Calculated properties

At the PBEsol+DMFT level, Nb substituting for Ag in AgAlO2 (Pna21) (1 in 8) shows a maximum long-time d-shell magnetic moment in the paramagnetic phase of 2.620 μB and a maximum equal-time d-shell moment of 2.791 μB.
At the r2SCAN+rVV10 level, the (1 1 0) surface plane of tetragonal Rh$_{3}$NiGa$_{2}$ intermetallic (P4/mmm, tetragonal) (8.4 Å thin film) shows a surface energy of 2.05 J m-2.